Computed values

With LAK ΔSCF on r2SCAN geometries, we obtain for an In atom (with a share of the trapped electrons; neighbours O at 2.09, 2.10, 2.17, 2.21 and 2.63 Å; nearest metal In at 2.96 Å; 2.31 Å from the defect) at an O vacancy holding one H (charge -1; as H on metal; the missing O was bonded to 4 In; nearest metals In at 1.9 Å, In at 2.2 Å, In at 2.3 Å, In at 2.7 Å and Zn at 2.9 Å) in amorphous indium zinc oxide with an atomic In:Zn ratio of 1:2 (remark: not checked against measurements; a learned potential made the glass; it may ionize in a larger cell; metals trap two of the electrons, and in HSE06 such forms are almost never as stable as charge +1; without the cell's charged background, about 0.2 eV higher per unit of positive charge) an In 3d BE shift vs. mean In BE of the defect-free film of -0.51 eV.
Calculations on an In atom (neighbours O at 2.03, 2.08, 2.10, 2.27 and 2.34 Å; nearest metal Zn at 2.93 Å; 2.61 Å from the defect) at interstitial H (charge +1; as a hydroxyl; nearest metals In at 2.6 Å, In at 2.6 Å, In at 3.0 Å, Ga at 3.0 Å and Zn at 3.3 Å) in a-InGaZnO₄ at a low density of 4.75 g/cm³ with LAK ΔSCF on r2SCAN geometries (remark: not checked against measurements; a learned potential made the glass; without the cell's charged background, about 0.2 eV higher per unit of positive charge) yield an In 3d BE shift vs. mean In BE of the defect-free film of 0.08 eV.
With LAK ΔSCF on r2SCAN geometries, we obtain for an In atom (with a share of the trapped electrons; neighbours O at 2.00, 2.25 and 2.39 Å; nearest metal In at 2.85 Å; 1.54 Å from the defect) at an O vacancy (charge 0; the missing O was bonded to 2 In, 1 Ga and 1 Zn; nearest metals In at 1.5 Å, In at 1.7 Å, Ga at 2.3 Å, Zn at 2.9 Å and Ga at 3.4 Å) in non-crystalline In–Ga–Zn oxide with [In]:[Ga]:[Zn] = 3:1:2 (remark: not checked against measurements; a learned potential made the glass; includes a lasting rearrangement of the glass) an In 3d BE shift vs. mean In BE of the defect-free film of -0.22 eV.
Calculations on an In atom (neighbours O at 2.05, 2.05, 2.22, 2.27 and 2.27 Å; nearest metal Ga at 3.02 Å) in amorphous indium gallium oxide with an atomic In:Ga ratio of 1:2 (defect-free, quenched sample 2) with r2SCAN ΔSCF (remark: not checked against measurements; a learned potential made the glass) yield an In 3d BE shift vs. mean In BE of the defect-free film of 0.16 eV.
Calculations on the nearest metal to an H on metal at an O vacancy holding one H (charge +1) in amorphous indium zinc oxide with an atomic In:Zn ratio of 1:1 with r2SCAN ΔSCF (remark: not checked against measurements; a learned potential made the glass; without the cell's charged background, about 0.2 eV higher per unit of positive charge; some sites include a lasting rearrangement of the glass) yield a mean shift in In 3d core-electron binding energy (ΔCEBE) across 6 sites where the atom is indium, measured from that element's average in the defect-free film of 0.17 eV, a minimum In 3d core-level binding-energy shift over 6 In sites (relative to the In mean in the defect-free film) of -0.10 eV, a maximum ΔEB(In 3d) over 6 In-occupied sites, referenced to the mean for In in the defect-free film of 0.64 eV, a mean shift in Zn 2p core-electron binding energy (ΔCEBE) across 6 sites where the atom is zinc, measured from that element's average in the defect-free film of 0.28 eV, a minimum Zn 2p core-level binding-energy shift over 6 Zn sites (relative to the Zn mean in the defect-free film) of 0.10 eV and a maximum ΔEB(Zn 2p) over 6 Zn-occupied sites, referenced to the mean for Zn in the defect-free film of 0.46 eV.
Calculations on an In atom (neighbours O at 2.04, 2.08, 2.09, 2.21 and 2.35 Å; nearest metal In at 3.12 Å; 2.43 Å from the defect) at an O vacancy (charge +2; the missing O was bonded to 2 In and 2 Zn; nearest metals Zn at 2.4 Å, In at 2.4 Å, In at 2.4 Å, Zn at 2.9 Å and Zn at 3.4 Å) in non-crystalline In–Ga–Zn oxide with [In]:[Ga]:[Zn] = 1:1:4 with LAK ΔSCF on r2SCAN geometries (remark: not checked against measurements; a learned potential made the glass; without the cell's charged background, about 0.2 eV higher per unit of positive charge) yield an In 3d BE shift vs. mean In BE of the defect-free film of 0.23 eV.
Calculations on an In atom (with a share of the trapped electrons; neighbours O at 2.16, 2.16, 2.22 and 2.24 Å; nearest metal Ga at 2.92 Å; 2.13 Å from the defect) at an O vacancy (charge 0; the missing O was bonded to 1 In and 2 Ga; nearest metals Ga at 2.0 Å, In at 2.1 Å, Ga at 2.3 Å, In at 2.4 Å and In at 3.2 Å) in amorphous indium gallium oxide with an atomic In:Ga ratio of 2:1 with LAK ΔSCF on r2SCAN geometries (remark: not checked against measurements; a learned potential made the glass) yield an In 3d BE shift vs. mean In BE of the defect-free film of -0.23 eV.
With HSE06 ΔSCF on r2SCAN geometries, we obtain for an In atom (neighbours O at 2.04, 2.11, 2.18 and 2.28 Å; H at 1.84 Å; nearest metal Zn at 3.28 Å; 1.84 Å from the defect) at an O vacancy holding one H (charge +1; as H on metal; the missing O was bonded to 2 In, 1 Ga and 1 Zn; nearest metals In at 2.0 Å, In at 2.2 Å, Zn at 2.5 Å, Ga at 2.8 Å and Zn at 3.6 Å) in non-crystalline In–Ga–Zn oxide with [In]:[Ga]:[Zn] = 5:1:3 (remark: not checked against measurements; a learned potential made the glass; the structure isn't a minimum in HSE06; without the cell's charged background, about 0.2 eV higher per unit of positive charge) an In 3d BE shift vs. mean In BE of the defect-free film of 0.07 eV.
With r2SCAN ΔSCF, we obtain for an In atom (neighbours O at 2.07, 2.17, 2.18, 2.23, 2.26 and 2.35 Å; nearest metal Zn at 3.17 Å; 2.71 Å from the defect) at interstitial H (charge +1; as a hydroxyl; nearest metals In at 2.6 Å, In at 2.6 Å, In at 2.7 Å, Ga at 2.8 Å and In at 3.0 Å) in non-crystalline In–Ga–Zn oxide with [In]:[Ga]:[Zn] = 4:2:3 (remark: not checked against measurements; a learned potential made the glass; without the cell's charged background, about 0.2 eV higher per unit of positive charge) an In 3d BE shift vs. mean In BE of the defect-free film of 0.26 eV.
With LAK ΔSCF on r2SCAN geometries, we obtain for an In atom (neighbours O at 2.07, 2.11, 2.16 and 2.21 Å; H at 1.80 Å; nearest metal Ga at 3.03 Å; 1.6 Å from the defect) at an O vacancy holding two H (charge +2; as one H on metal and a hydroxyl; the missing O was bonded to 2 In, 1 Ga and 1 Zn; nearest metals In at 1.6 Å, Ga at 2.4 Å, In at 2.5 Å, Zn at 2.8 Å and In at 3.7 Å) in non-crystalline In–Ga–Zn oxide with [In]:[Ga]:[Zn] = 4:1:1 (remark: not checked against measurements; a learned potential made the glass; without the cell's charged background, about 0.2 eV higher per unit of positive charge) an In 3d BE shift vs. mean In BE of the defect-free film of 0.05 eV.
Calculations on an In atom (with a share of the trapped electrons; neighbours O at 2.14, 2.20, 2.26, 2.26 and 2.40 Å; nearest metal Zn at 2.85 Å; 2.25 Å from the defect) at an O vacancy (charge 0; the missing O was bonded to 2 In, 1 Ga and 1 Zn; nearest metals Zn at 1.4 Å, In at 2.3 Å, In at 2.4 Å, Ga at 2.4 Å and Zn at 3.5 Å) in non-crystalline In–Ga–Zn oxide with [In]:[Ga]:[Zn] = 2:1:1 with HSE06 ΔSCF on r2SCAN geometries (remark: not checked against measurements; a learned potential made the glass; it may ionize in a larger cell) yield an In 3d BE shift vs. mean In BE of the defect-free film of -1.03 eV.
With HSE06 ΔSCF on r2SCAN geometries, we obtain for an In atom (with a share of the trapped electrons; neighbours O at 2.11, 2.14, 2.28 and 2.57 Å; nearest metal In at 2.87 Å; 2.08 Å from the defect) at an O vacancy (charge 0; the missing O was bonded to 2 In and 2 Ga; nearest metals In at 2.1 Å, In at 2.1 Å, Ga at 2.1 Å, Ga at 2.4 Å and In at 3.5 Å) in non-crystalline In–Ga–Zn oxide with [In]:[Ga]:[Zn] = 3:2:1 (remark: not checked against measurements; a learned potential made the glass) an In 3d BE shift vs. mean In BE of the defect-free film of -0.53 eV.
With r2SCAN ΔSCF on HSE06 geometries, we obtain for an In atom (bonded to 5 O at 2.00 to 2.34 Å; 3.4 Å from the defect's centre; 0.6 Å into the amorphous SiO2 from the interface) at an O vacancy (charge +2; 1.3 Å into the amorphous InGaZnO4 from the interface) in a stack of amorphous SiO2 on amorphous InGaZnO4 (remark: atoms' shifts narrowly missed their lab check; one small model of the interface; includes a wider rearrangement of the stack; atoms move off their sites; not converged with the cell's size) an In 3d binding energy shift with respect to the same atom without the defect of 1.37 eV.
With r2SCAN ΔSCF, we obtain for B on In's site in zinc-blende InP (F-43m) (charge 0, atom: In with 4 P at 2.55 to 2.62 Å, 4.0 Å from the defect) (remark: such values missed their lab check, which had only other elements; one k-point can split like atoms by about 0.3 eV) an In 3d XPS chemical shift relative to the defect-free host of 0.03 eV, an initial-state term of ΔEB(In 3d) (defective minus perfect crystal) of 0.04 eV and a final-state contribution to the In 3d core-level shift relative to the perfect crystal of -0.01 eV.
Calculations on an In atom (with a share of the trapped electrons; neighbours O at 2.12, 2.12, 2.17 and 2.31 Å; nearest metal Ga at 2.56 Å; 1.72 Å from the defect) at an O vacancy (charge 0; the missing O was bonded to 1 In, 2 Ga and 1 Zn; nearest metals Ga at 1.6 Å, In at 1.7 Å, Ga at 2.1 Å, Zn at 2.5 Å and Zn at 3.6 Å) in amorphous In-Ga-Zn oxide (In:Ga:Zn = 1:2:1) with HSE06 ΔSCF on r2SCAN geometries (remark: not checked against measurements; a learned potential made the glass) yield an In 3d BE shift vs. mean In BE of the defect-free film of -0.79 eV.
With r2SCAN ΔSCF, we obtain for an In atom (with a share of the trapped electrons; neighbours O at 2.08, 2.22, 2.26 and 2.29 Å; nearest metal In at 2.88 Å; 1.91 Å from the defect) at an O vacancy (charge 0; the missing O was bonded to 3 In and 1 Ga; nearest metals In at 1.9 Å, In at 2.2 Å, In at 2.5 Å, Ga at 3.1 Å and Ga at 3.5 Å) in amorphous indium gallium oxide with an atomic In:Ga ratio of 3:1 (remark: not checked against measurements; a learned potential made the glass; it may ionize in a larger cell; includes a lasting rearrangement of the glass) an In 3d BE shift vs. mean In BE of the defect-free film of -0.52 eV.
Calculations on a metal with a share of the trapped electrons at an O vacancy (charge 0) in amorphous indium zinc oxide with an atomic In:Zn ratio of 1:5 with LAK ΔSCF on r2SCAN geometries (remark: not checked against measurements; a learned potential made the glass; some sites may ionize in a larger cell) yield a mean shift in In 3d core-electron binding energy (ΔCEBE) across 5 sites where the atom is indium, measured from that element's average in the defect-free film of -0.23 eV, a minimum In 3d core-level binding-energy shift over 5 In sites (relative to the In mean in the defect-free film) of -0.47 eV, a maximum ΔEB(In 3d) over 5 In-occupied sites, referenced to the mean for In in the defect-free film of 0.05 eV, a dispersion (1 s.d.) of indium 3d core-level shifts among the 5 such sites occupied by indium of 0.21 eV, a mean shift in Zn 2p core-electron binding energy (ΔCEBE) across 9 sites where the atom is zinc, measured from that element's average in the defect-free film of -0.10 eV and a minimum Zn 2p core-level binding-energy shift over 9 Zn sites (relative to the Zn mean in the defect-free film) of -0.52 eV.
With r2SCAN ΔSCF, we obtain for an In atom (with a share of the trapped electrons; neighbours O at 2.11, 2.20, 2.27 and 2.41 Å; nearest metal In at 2.93 Å; 3.32 Å from the defect) at interstitial H (charge -1; as a hydroxyl; nearest metals Ga at 2.5 Å, In at 2.6 Å, Ga at 2.8 Å, In at 3.2 Å and In at 3.3 Å) in amorphous indium gallium oxide with an atomic In:Ga ratio of 1:1 (remark: not checked against measurements; a learned potential made the glass; metals trap two of the electrons, and in HSE06 such forms are almost never as stable as charge +1; without the cell's charged background, about 0.2 eV higher per unit of positive charge) an In 3d BE shift vs. mean In BE of the defect-free film of -0.30 eV.
Calculations on an In atom (with a share of the trapped electrons; neighbours O at 2.17, 2.25, 2.26 and 2.33 Å; nearest metal In at 3.12 Å; 1.92 Å from the defect) at an O vacancy (charge 0; the missing O was bonded to 3 In; nearest metals In at 1.9 Å, In at 2.4 Å, In at 3.1 Å, In at 3.7 Å and In at 3.8 Å) in non-crystalline In₂O₃ with HSE06 ΔSCF on r2SCAN geometries (remark: not checked against measurements; a learned potential made the glass; the structure isn't a minimum in HSE06; it may ionize in a larger cell; includes a lasting rearrangement of the glass) yield an In 3d BE shift vs. mean In BE of the defect-free film of -0.58 eV.
With r2SCAN ΔSCF on HSE06 geometries, we obtain for an In atom (bonded to 5 O at 2.06 to 2.28 Å; 4.1 Å from the defect's centre; 2.5 Å into the amorphous InGaZnO4 from the interface) at an O vacancy with added H (charge +3; 0.2 Å into the amorphous InGaZnO4 from the interface) in a stack of amorphous HfO₂ on an amorphous InGaZnO₄ substrate (remark: atoms' shifts narrowly missed their lab check; one small model of the interface; includes a wider rearrangement of the stack; atoms move off their sites; the passivant doesn't stay bonded at the defect) an In 3d binding energy shift with respect to the same atom without the defect of 0.19 eV.
With PBEsol ΔSCF on r2SCAN geometries, we obtain for Hf_{Ga} in CuAu-I ordered GaInAs₂ (P4̄m2, #115) (In and Ga in alternate (001) planes (the real alloy is mostly random), charge +1, atom: In with 4 As at 2.62 to 2.66 Å, 4.2 Å from the defect) (remark: such values missed their lab check, which had only other elements; one k-point can split like atoms by about 0.3 eV) an In 3d XPS chemical shift relative to the defect-free host of 0.23 eV.
With LAK ΔSCF on r2SCAN geometries, we obtain for an In atom (with a share of the trapped electrons; neighbours O at 2.16, 2.23 and 2.25 Å; nearest metal Zn at 2.83 Å; 2.78 Å from the defect) at interstitial H (charge -1; as a hydroxyl; nearest metals Zn at 2.4 Å, Ga at 2.5 Å, Zn at 2.6 Å, In at 2.8 Å and In at 3.0 Å) in non-crystalline In–Ga–Zn oxide with [In]:[Ga]:[Zn] = 5:1:6 (remark: not checked against measurements; a learned potential made the glass; it may ionize in a larger cell; metals trap two of the electrons, and in HSE06 such forms are almost never as stable as charge +1; without the cell's charged background, about 0.2 eV higher per unit of positive charge) an In 3d BE shift vs. mean In BE of the defect-free film of -0.43 eV.
Calculations on an In atom (with a share of the trapped electrons; neighbours O at 2.12, 2.24, 2.31, 2.33 and 2.33 Å; nearest metal Zn at 2.84 Å; 2.01 Å from the defect) at an O vacancy (charge 0; the missing O was bonded to 3 In and 1 Zn; nearest metals In at 2.0 Å, In at 2.0 Å, In at 2.7 Å, Zn at 2.7 Å and Zn at 2.9 Å) in amorphous indium zinc oxide with an atomic In:Zn ratio of 1:3 with LAK ΔSCF on r2SCAN geometries (remark: not checked against measurements; a learned potential made the glass; it may ionize in a larger cell) yield an In 3d BE shift vs. mean In BE of the defect-free film of -0.51 eV.
With HSE06 ΔSCF on r2SCAN geometries, we obtain for an In atom (neighbours O at 2.09, 2.13, 2.22, 2.22, 2.26 and 2.26 Å; nearest metal Zn at 3.13 Å) in amorphous In-Ga-Zn oxide (In:Ga:Zn = 1:1:2) (defect-free, quenched sample 2) (remark: not checked against measurements; a learned potential made the glass) an In 3d BE shift vs. mean In BE of the defect-free film of -0.29 eV.
Calculations on an In atom (neighbours O at 2.09, 2.12, 2.19, 2.21, 2.26 and 2.31 Å; nearest metal In at 3.16 Å; 2.73 Å from the defect) at interstitial H (charge +1; as a hydroxyl; nearest metals In at 2.5 Å, Ga at 2.6 Å, In at 2.7 Å, In at 2.7 Å and In at 2.8 Å) in non-crystalline In–Ga–Zn oxide with [In]:[Ga]:[Zn] = 3:1:1 with HSE06 ΔSCF on r2SCAN geometries (remark: not checked against measurements; a learned potential made the glass; without the cell's charged background, about 0.2 eV higher per unit of positive charge) yield an In 3d BE shift vs. mean In BE of the defect-free film of 0.08 eV.
Calculations on the In_{Sn}–V_{O} complex in rutile SnO₂ (P4₂/mnm, #136) (charge +1, atom: In with 5 O at 2.05 to 2.13 Å, part of the defect) with r2SCAN ΔSCF (remark: such values missed their lab check, which had only other elements) yield an In 3d core-level shift with respect to In_Sn in the -1 charge state of 1.27 eV, an initial-state component of the In 3d XPS chemical shift, referenced to indium substituting for tin in the -1 charge state of 1.35 eV and a core-hole screening contribution to the In 3d binding-energy shift with respect to substitutional In_Sn with charge -1 of -0.08 eV.
Calculations on an In atom (with a share of the trapped electrons; neighbours O at 2.13, 2.15, 2.18 and 2.59 Å; nearest metal In at 2.91 Å; 4.44 Å from the defect) at interstitial H (charge -1; as a hydroxyl; nearest metals Ga at 2.4 Å, In at 2.4 Å, Zn at 2.6 Å, In at 2.8 Å and In at 3.1 Å) in amorphous In-Ga-Zn oxide (In:Ga:Zn = 10:1:1) with HSE06 ΔSCF on r2SCAN geometries (remark: not checked against measurements; a learned potential made the glass; metals trap two of the electrons, and in HSE06 such forms are almost never as stable as charge +1; includes a lasting rearrangement of the glass; without the cell's charged background, about 0.2 eV higher per unit of positive charge) yield an In 3d BE shift vs. mean In BE of the defect-free film of -0.24 eV.
Calculations on an In atom (bonded to 5 O at 2.04 to 2.19 Å; 3.1 Å from the defect's centre; 3.4 Å into the amorphous InGa3Zn2O8 from the interface) at C on O's site with added H (charge +4; spin moment 1 μB; 1.0 Å into the amorphous InGa3Zn2O8 from the interface) in a stack of amorphous HfO₂ on an amorphous InGa₃Zn₂O₈ substrate with r2SCAN ΔSCF on HSE06 geometries (remark: atoms' shifts narrowly missed their lab check; one small model of the interface; the mean of any spin-split line; includes a wider rearrangement of the stack; atoms move off their sites; a lower structure may be missing) yield an In 3d binding energy shift with respect to the same atom without the defect of 0.68 eV.
Calculations on an In atom (with a share of the trapped electrons; neighbours O at 2.09, 2.12 and 2.19 Å; nearest metal Ga at 2.48 Å; 2.64 Å from the defect) at interstitial H (charge -1; as a hydroxyl; nearest metals Ga at 2.3 Å, Ga at 2.4 Å, In at 2.6 Å, Ga at 2.8 Å and Ga at 3.0 Å) in amorphous indium gallium oxide with an atomic In:Ga ratio of 1:5 with LAK ΔSCF on r2SCAN geometries (remark: not checked against measurements; a learned potential made the glass; metals trap two of the electrons, and in HSE06 such forms are almost never as stable as charge +1; without the cell's charged background, about 0.2 eV higher per unit of positive charge) yield an In 3d BE shift vs. mean In BE of the defect-free film of -0.27 eV.
With r2SCAN ΔSCF, we obtain for an In atom (with a share of the trapped electrons; neighbours O at 2.12, 2.18, 2.38 and 2.42 Å; nearest metal Ga at 2.64 Å; 2.2 Å from the defect) at an O vacancy holding one H (charge -1; as H on metal; the missing O was bonded to 1 In and 3 Ga; nearest metals Ga at 1.8 Å, Ga at 2.2 Å, In at 2.2 Å, Ga at 2.4 Å and Ga at 3.0 Å) in non-crystalline In–Ga–Zn oxide with [In]:[Ga]:[Zn] = 1:3:2 (remark: not checked against measurements; a learned potential made the glass; metals trap two of the electrons, and in HSE06 such forms are almost never as stable as charge +1; includes a lasting rearrangement of the glass; without the cell's charged background, about 0.2 eV higher per unit of positive charge) an In 3d BE shift vs. mean In BE of the defect-free film of -0.32 eV.